Computed values

## amorphous InGaZnO4 (cooled at 3 K/ps), O atom (bonded to 3 In and 1 Zn; 3.13 Å from the defect) at an O vacancy (charge +2; the missing O was bonded to 1 In, 1 Ga and 2 Zn; nearest metals Ga at 1.9 Å, In at 2.1 Å, Zn at 2.5 Å, Zn at 2.5 Å and In at 3.7 Å)
LAK on r2SCAN geometries results
remark: such values missed their lab check; a learned potential made the glass
quadrupole coupling C_Q of ¹⁷O: 1.44 MHz